First-principles data

Task: estimate the r²SCAN result for triiron aluminide (Fe3Al) in I4/mmm.
Answer: reflectivity at 450 nm 51 %, reflectivity at 550 nm 55 %, reflectivity at 633 nm 55 % and reflectivity at 650 nm 54 %

Task: estimate the r²SCAN result for TiVRu in P3m1.
Answer: average QTAIM charge of Ti 1.28 e, average QTAIM charge of V 0.53 e and average QTAIM charge of Ru -1.81 e

Task: estimate the r2SCAN+U result for Ni3Cr2Ti(PO4)6 in R3.
Answer: N(E_F) 0.24 per eV per atom

Task: estimate the r²SCAN result for Sc2WO6 in P321.
Answer: electron effective mass 2.20 m0

Q: What does r²SCAN give for MgAl5 in Amm2?
A: The volume per atom is 17 Å^3/atom.

Task: estimate the HSE06 result for TlDyIn2Cl6 in R3 (remark: 4f levels left out).
Answer: calculated minimum direct band gap 3.88 eV, calculated energy gap including spin-orbit interaction 3.61 eV and calculated lowest direct bandgap including spin-orbit interaction 3.72 eV

Q: What does HSE06 give for Cr2UVO8 in Cmmm?
A: The calculated minimum direct band gap is 2.11 eV.

Q: What does r2SCAN + spin-orbit coupling give for Ti3O3N2 in Cmcm?
A: The valence-band spin splitting is 0.00 meV, the spin-splitting parameter α of the valence band is 0.00 eV Å, the conduction-band spin splitting is 0.00 meV and the conduction-band spin-splitting coefficient α is 0.00 eV Å.

Task: estimate the r²SCAN result for Y6Cu2Zn in Immm.
Answer: average QTAIM charge of Y 1.04 e, average QTAIM charge of Cu -1.95 e and average QTAIM charge of Zn -2.33 e

Task: estimate the r2SCAN shifted to the HSE06 gap result for Sr2PtO4 in I4_1/acd.
Answer: calculated absorption threshold measured from the band-gap energy 0.88 eV, direct absorption edge (α = 10 μm⁻¹) 2.97 eV, direct contribution to the absorption coefficient at 589 nm 0.0069 per μm and ideal PCE at 0.5 μm absorber thickness (direct transitions only) 5.5 %

Task: estimate the r²SCAN result for AuGeP in R3m.
Answer: basal-plane hole effective mass 0.40 m0 and hole effective mass along c 0.26 m0

Task: estimate the r2SCAN+U result for Ba2Ni7F18 in P-1.
Answer: elastic modulus c44 43.3 GPa, elastic modulus c55 38.7 GPa, elastic modulus c66 41.0 GPa, elastic modulus c14 3.4 GPa, elastic modulus c15 -10.3 GPa and elastic modulus c16 -0.3 GPa

Task: estimate the r²SCAN result for Ti4PdAl in P4/mmm.
Answer: V_zz(Pd) -9.58 ×10²¹ V/m², EFG asymmetry (Pd) 0.00, magnitude of C_Q(Pd) 153 MHz, highest Pd NQR frequency 45.9 MHz, V_zz(Al) -0.71 ×10²¹ V/m² and EFG asymmetry (Al) 0.00

Q: What does r2SCAN+rVV10 give for C3H6N8 in P-1?
A: The electron effective mass at 13° from the normal to the ab plane is 7.3 m0, the effective electron mass at 2° to the [1−10] direction is 9.9 m0 and the effective electron mass at 14° to the [110] direction is 21 m0.

Task: estimate the r2SCAN+rVV10 result for C4H12F6N10Si in P-1.
Answer: V_zz(Si) -0.76 ×10²¹ V/m² and EFG asymmetry (Si) 0.92

Q: What does r²SCAN give for In3Ga8Al3 in Immm?
A: The elastic modulus c44 is 16.4 GPa and the elastic modulus c55 is 12.4 GPa.

Q: What does HSE06 give for Ba2CuMgMo2F14 in C2/c?
A: The calculated minimum direct band gap is 2.38 eV.

Q: What does r²SCAN give for HfPdAgAl in F-43m?
A: The average QTAIM charge of Hf is 1.68 e, the average QTAIM charge of Pd is -1.61 e, the average QTAIM charge of Ag is -1.04 e and the average QTAIM charge of Al is 0.97 e.

Task: estimate the r2SCAN+rVV10 result for AgNb3VS8 in R3m.
Answer: E_f -1.1 eV/atom

Q: What does r²SCAN give for La8CoRhPd2 in P2/m?
A: The PDOS(E_F) of lanthanum 5d orbitals per eV per atom of La is 0.88, the PDOS(E_F) of lanthanum 4f orbitals per eV per atom of La is 0.085, the PDOS(E_F) of cobalt 3d orbitals per eV per atom of Co is 0.25, the PDOS(E_F) of rhodium 4d orbitals per eV per atom of Rh is 0.12 and the PDOS(E_F) of palladium 4d orbitals per eV per atom of Pd is 0.10.

Task: estimate the r2SCAN+U result for Sr3FeSb2O9 in C2/m.
Answer: Drude plasma frequency 0.66 eV, r.m.s. Fermi speed 1.91 ×10⁵ m/s, ρ_0λ product 422 ×10⁻¹⁶ Ω m², ω_p,min 0.57 eV, plasma frequency along the direction where it is highest 0.71 eV and figure of merit ρλ along the optimal transport axis 265 ×10⁻¹⁶ Ω m²

Q: What does r²SCAN give for BaCoPuS3 in Cmcm?
A: The Drude plasma frequency is 0.79 eV, the r.m.s. Fermi speed is 1.55 ×10⁵ m/s, the ρ_0λ product is 141 ×10⁻¹⁶ Ω m², the ω_p,min is 0.24 eV, the plasma frequency along the direction where it is highest is 1.29 eV and the figure of merit ρλ along the optimal transport axis is 55.1 ×10⁻¹⁶ Ω m².

Q: What does r²SCAN give for CaCu2GaGe in Imm2?
A: The optical absorption per unit volume of a small spherical particle in water between 400 and 700 nm is 16 μm²/μm³ and the optical absorption per unit volume of a small spherical particle in water between 700 and 1350 nm is 7.4 μm²/μm³.

Q: What does r²SCAN give for Ti3PtC2 in P6_3/mmc?
A: The unscreened free-carrier plasma energy ħω_p is 3.94 eV, the lowest bare plasma energy over all polarisations is 3.27 eV, the lowest plasmon energy ħω_pl is 11.35 eV, the α_s (opaque sample) is 45 %, the luminous transmittance of a 10 nm thick film is 24 % and the spectral width of the hyperbolic regime is 0.00 eV.